First-principles data

Within GW (G0W0 from HSE06), AsCl6NS2 (Immm) (using the SbNS2Cl6 cell parameters) is found to have a calculated smallest direct gap of 4.139 eV.